Simulation summary

DFT-r2SCAN gives Co3Fe2Ge (P-3m1) (-3% [0001] uniaxial strain, lateral dimensions fixed) an avg. NN distance r_NN of 2.391 Å, a shortest Fe–neighbor distance in the first coordination shell of 2.385 Å and a longest Fe bond length in the first coordination shell of 2.838 Å.